Compound; Space group; Case; Method; Remark; Result
ferroelectric orthorhombic hafnium oxide; -; complex formed by a fluorine dopant on an oxygen site and a titanium dopant on a hafnium site; HSE; -; "pairing energy (F_O^{1+} + Ti_Hf^{1+} ⇌ (F_O–Ti_Hf)^{2+}, > 0 is attractive) 0.18 eV; pairing energy (F_O^{1+} + Ti_Hf^{0} ⇌ (F_O–Ti_Hf)^{1+}, > 0 is attractive) 0.17 eV; pairing energy (F_O^{1+} + Ti_Hf^{1-} ⇌ (F_O–Ti_Hf)^{0}, > 0 is attractive) 0.54 eV; pairing energy (F_O^{1+} + Ti_Hf^{2-} ⇌ (F_O–Ti_Hf)^{1-}, > 0 is attractive) 0.86 eV"
InGaZnO4; P2/m; Mg on Zn's site next to Zn on Ga's site, an ordered alloy; HSE; -; "pairing energy (Fermi level at the valence band maximum, > 0 is attractive) -0.01 eV; pairing energy (Fermi level in the middle of the gap, > 0 is attractive) 0.04 eV; pairing energy (Fermi level at the conduction band minimum, > 0 is attractive) 0.04 eV; pairing energy (neutral defects, > 0 is attractive) 0.04 eV"
cubic yttrium oxide; #206; complex formed by a calcium dopant on an yttrium site and a germanium dopant on an yttrium site; PBE0; "some electrons of Ca_Y–Ge_Y(-3) may be the host's own; some electrons of Ge_Y(-2) may be the host's own"; pairing energy (Ca_Y^{1-} + Ge_Y^{2-} ⇌ (Ca_Y–Ge_Y)^{3-}, > 0 is attractive) -0.37 eV
2H-tungsten diselenide; #194; complex formed by an oxygen dopant on a selenium site and a selenium monovacancy; HSE; -; "pairing energy (O_Se^{0} + V_Se^{0} ⇌ (O_Se–V_Se)^{0}, > 0 is attractive) 0.24 eV; pairing energy (O_Se^{0} + V_Se^{1-} ⇌ (O_Se–V_Se)^{1-}, > 0 is attractive) 0.25 eV"
A-type lanthanum oxide; -; complex formed by a silicon dopant on a lanthanum site and a native oxygen interstitial; HSE; -; "pairing energy (Fermi level in the middle of the gap, > 0 is attractive) 1.04 eV; pairing energy (neutral defects, > 0 is attractive) 2.46 eV"
baddeleyite (zirconia); -; complex formed by a tantalum dopant on a zirconium site and a zirconium monovacancy; HSE; "the host may rearrange around Ta_Zr–v_Zr(+1); the host may rearrange around v_Zr(0); v_Zr can rearrange into a lower defect"; pairing energy (Ta_Zr^{1+} + V_Zr^{0} ⇌ (Ta_Zr–V_Zr)^{1+}, > 0 is attractive) 0.22 eV
HfZrO4; Pc; F on O's site next to Y on Hf's site, an ordered alloy; r²SCAN; -; "pairing energy (F_O^{1+} + Y_Hf^{0} ⇌ (F_O–Y_Hf)^{1+}, > 0 is attractive) 0.18 eV; pairing energy (F_O^{1+} + Y_Hf^{1-} ⇌ (F_O–Y_Hf)^{0}, > 0 is attractive) 0.38 eV; pairing energy (F_O^{1-} + Y_Hf^{1-} ⇌ (F_O–Y_Hf)^{2-}, > 0 is attractive) 0.27 eV"
zinc-blende gallium arsenide; #216; complex formed by a beryllium dopant on a gallium site and a silicon dopant on a gallium site; r²SCAN; -; pairing energy (Be_Ga^{1-} + Si_Ga^{1+} ⇌ (Be_Ga–Si_Ga)^{0}, > 0 is attractive) 0.27 eV
c-indium oxide; -; complex formed by a carbon dopant on an oxygen site and a fluorine interstitial defect; HSE; "C_O–F_i(+3) can rearrange into a lower defect; C_O–F_i(+3) may not be converged; the host may rearrange around C_O(+4); F_i can rearrange into a lower defect"; pairing energy (C_O^{4+} + F_i^{1-} ⇌ (C_O–F_i)^{3+}, > 0 is attractive) 1.27 eV
beta-gallium oxide; #12; complex formed by an aluminum dopant on a gallium site and a nitrogen dopant on an oxygen site; PBE0; Al_Ga–N_O(+3) has rearranged away from the named sites; pairing energy (Al_Ga^{0} + N_O^{3+} ⇌ (Al_Ga–N_O)^{3+}, > 0 is attractive) -0.07 eV
zinc-blende Si0.5Ge0.5; -; complex formed by a phosphorus dopant on a germanium site and a phosphorus dopant on a germanium site, an ordered alloy; HSE; "P_Ge–P_Ge(0) can rearrange into a lower defect; P_Ge–P_Ge can rearrange into a lower defect"; "pairing energy (Fermi level at the conduction band minimum, > 0 is attractive) -0.05 eV; pairing energy (neutral defects, > 0 is attractive) -0.05 eV"
alpha-quartz SiO2; P3221; C on O's site next to interstitial Li; HSE; "the host may rearrange around C_O–Li_i(+3); C_O–Li_i(+3) may not be converged"; pairing energy (Fermi level at the valence band maximum, > 0 is attractive) -1.68 eV
hexagonal boron nitride; -; complex formed by an aluminum dopant on a boron site and a boron monovacancy; r²SCAN; "Al_B–v_B(-2) has rearranged away from the named sites; v_B can rearrange into a lower defect"; pairing energy (Al_B^{0} + V_B^{2-} ⇌ (Al_B–V_B)^{2-}, > 0 is attractive) 2.22 eV
alpha-alumina; #167; complex formed by a carbon dopant on an aluminum site and a zirconium dopant on an aluminum site; PBE0; "C_Al–Zr_Al(-3) has rearranged away from the named sites; the host may rearrange around C_Al–Zr_Al(-3); the host may rearrange around C_Al(-3)"; pairing energy (C_Al^{3-} + Zr_Al^{0} ⇌ (C_Al–Zr_Al)^{3-}, > 0 is attractive) 2.90 eV
zinc-blende ZnSe; -; complex formed by a chlorine dopant on a selenium site and a chlorine dopant on a selenium site; HSE; the host may rearrange around Cl_Se–Cl_Se(0); "pairing energy (Fermi level at the conduction band minimum, > 0 is attractive) 0.38 eV; pairing energy (neutral defects, > 0 is attractive) 0.38 eV"
α-gallium nitride; -; complex formed by a beryllium dopant on a gallium site and a nitrogen monovacancy; HSE; -; "pairing energy (Be_Ga^{1-} + V_N^{3+} ⇌ (Be_Ga–V_N)^{2+}, > 0 is attractive) 2.39 eV; pairing energy (Be_Ga^{1-} + V_N^{1+} ⇌ (Be_Ga–V_N)^{0}, > 0 is attractive) 1.25 eV"